- Cu10HfSr (Pmmm): r2SCAN Cu–Cu nearest-neighbor distance 2.40 Å, nearest-neighbour bond length d(Hf–Cu) 2.75 Å, nearest-neighbour bond length d(Sr–Cu) 2.97 Å
- Pd2Pt5Ti2 (C2/m): r2SCAN nearest-neighbour bond length d(Ti–Pt) 2.67 Å, nearest-neighbour bond length d(Ti–Pd) 2.71 Å, Pt–Pt nearest-neighbor distance 2.73 Å
- Ag2NiRhF8 (P2/m): r2SCAN+U nearest-neighbour bond length d(Ni–F) 1.92 Å, nearest-neighbour bond length d(Rh–F) 1.96 Å, nearest-neighbour bond length d(Ag–F) 2.23 Å
- AgCl4LiSn (Imma): r2SCAN+rVV10 nearest-neighbour bond length d(Li–Cl) 2.38 Å, nearest-neighbour bond length d(Ag–Cl) 2.75 Å, nearest-neighbour bond length d(Sn–Cl) 2.82 Å
- Ag2Mg2Zr3 (Cmmm): r2SCAN nearest-neighbour bond length d(Mg–Ag) 2.84 Å, nearest-neighbour bond length d(Zr–Ag) 3.00 Å, Zr–Zr nearest-neighbor distance 3.15 Å
- La2NbO10RbTi2 (P4mm): r2SCAN nearest-neighbour bond length d(Ti–O) 1.68 Å, nearest-neighbour bond length d(Nb–O) 1.75 Å, nearest-neighbour bond length d(La–O) 2.45 Å, nearest-neighbour bond length d(Rb–O) 3.01 Å
- Ca3Mn(SO4)2(OH)6·3H2O (P63/mmc): r2SCAN+U nearest-neighbour bond length d(H–O) 0.98 Å, nearest-neighbour bond length d(S–O) 1.48 Å, nearest-neighbour bond length d(Mn–O) 1.91 Å, nearest-neighbour bond length d(Ca–O) 2.34 Å
- Ir2AuSi4 (R-3m): r2SCAN nearest-neighbour bond length d(Ir–Si) 2.41 Å, nearest-neighbour bond length d(Ir–Au) 2.68 Å
- BaCa2Zn2Ge2 (R-3m): r2SCAN nearest-neighbour bond length d(Zn–Ge) 2.63 Å, nearest-neighbour bond length d(Ca–Zn) 2.96 Å, nearest-neighbour bond length d(Ba–Ge) 3.56 Å
- F12MoRb2V3 (R-3m): r2SCAN+U nearest-neighbour bond length d(V–F) 2.00 Å, nearest-neighbour bond length d(Mo–F) 2.06 Å, nearest-neighbour bond length d(Rb–F) 3.16 Å
- Am4O9S4Ti4 (Cm): r2SCAN nearest-neighbour bond length d(Ti–O) 1.81 Å, nearest-neighbour bond length d(Am–O) 2.37 Å, nearest-neighbour bond length d(Ti–S) 2.49 Å
- Au4Sn (C2/m): r2SCAN nearest-neighbour bond length d(Au–Sn) 2.90 Å, Au–Au nearest-neighbor distance 2.91 Å
- Br6LiTlU (P-31c): r2SCAN+U nearest-neighbour bond length d(Li–Br) 2.78 Å, nearest-neighbour bond length d(U–Br) 2.80 Å, nearest-neighbour bond length d(Tl–Br) 3.31 Å
- O12PuTl6 (R-3): r2SCAN nearest-neighbour bond length d(Pu–O) 2.02 Å, nearest-neighbour bond length d(Tl–O) 2.16 Å
- CEu2O7Si (P-1): r2SCAN nearest-neighbour bond length d(C–O) 1.27 Å, nearest-neighbour bond length d(Si–O) 1.62 Å, nearest-neighbour bond length d(Eu–O) 2.31 Å
- AlIn2Sc5 (I4/mmm): r2SCAN nearest-neighbour bond length d(Sc–In) 3.08 Å, nearest-neighbour bond length d(Sc–Al) 3.13 Å, Sc–Sc nearest-neighbor distance 3.13 Å
- GeNiTa4 (I422): r2SCAN nearest-neighbour bond length d(Ni–Ge) 2.50 Å, nearest-neighbour bond length d(Ta–Ni) 2.66 Å
- Al3La2PdPt4 (P-4m2): r2SCAN nearest-neighbour bond length d(Pt–Al) 2.49 Å, nearest-neighbour bond length d(Pd–Pt) 2.71 Å, nearest-neighbour bond length d(La–Pt) 3.09 Å
- O2Pb2SeSr (P21/m): r2SCAN nearest-neighbour bond length d(Pb–O) 2.20 Å, nearest-neighbour bond length d(Sr–O) 2.49 Å, nearest-neighbour bond length d(Pb–Se) 2.82 Å
- Mg2Ag (Fd-3m): r2SCAN nearest-neighbour bond length d(Mg–Ag) 2.73 Å
- LaPd2Zn2 (I4/mmm): r2SCAN nearest-neighbour bond length d(Pd–Zn) 2.55 Å, nearest-neighbour bond length d(La–Pd) 3.22 Å
- IrPTi (Pnma): r2SCAN nearest-neighbour bond length d(Ir–P) 2.32 Å, nearest-neighbour bond length d(Ti–P) 2.56 Å
- Al5TaZn2 (C2/m): r2SCAN Zn–Zn nearest-neighbor distance 2.54 Å, nearest-neighbour bond length d(Zn–Al) 2.62 Å, nearest-neighbour bond length d(Ta–Al) 2.72 Å
- La3ZnGa (Cmcm): r2SCAN nearest-neighbour bond length d(La–Zn) 3.19 Å, nearest-neighbour bond length d(La–Ga) 3.22 Å
- CuLa2Zn (P4/mmm): r2SCAN nearest-neighbour bond length d(La–Cu) 3.21 Å, nearest-neighbour bond length d(La–Zn) 3.21 Å
- Hf5In4Ir2 (Pbam): r2SCAN nearest-neighbour bond length d(Hf–Ir) 2.67 Å, nearest-neighbour bond length d(Ir–In) 2.89 Å, nearest-neighbour bond length d(Hf–In) 3.07 Å
- C2SSbZr4 (P-6m2): r2SCAN nearest-neighbour bond length d(Zr–C) 2.33 Å, nearest-neighbour bond length d(Zr–S) 2.70 Å, nearest-neighbour bond length d(Zr–Sb) 3.02 Å
- Sc4MgRh (F-43m): r2SCAN nearest-neighbour bond length d(Sc–Rh) 2.64 Å, Mg–Mg nearest-neighbor distance 2.96 Å, nearest-neighbour bond length d(Sc–Mg) 3.08 Å
- V4C2AsS (P-6m2): r2SCAN nearest-neighbour bond length d(V–C) 2.06 Å, nearest-neighbour bond length d(V–S) 2.43 Å, nearest-neighbour bond length d(V–As) 2.55 Å
- Mg4Rh5Sc (P4/mmm): r2SCAN nearest-neighbour bond length d(Mg–Rh) 2.67 Å, nearest-neighbour bond length d(Sc–Rh) 2.72 Å
- BiBr6NaRb2 (P21/c): r2SCAN+rVV10 nearest-neighbour bond length d(Bi–Br) 2.85 Å, nearest-neighbour bond length d(Na–Br) 2.89 Å, nearest-neighbour bond length d(Rb–Br) 3.41 Å
- Al2FeO4 (I41/amd): r2SCAN+U nearest-neighbour bond length d(Al–O) 1.92 Å, nearest-neighbour bond length d(Fe–O) 1.99 Å